monoclinic Rb₂KHoF₆ (P2₁/c, monoclinic), interchange of one K atom and one Rb atom, charge: 0 by r2SCAN meta-GGA → energy to exchange two nearby atoms 0.24 eV
tetragonal FeCuSb (P4/nmm, tetragonal), interchange of one Cu atom and one Fe atom, charge: 0 by r2SCAN meta-GGA → energy to exchange two nearby atoms 0.39 eV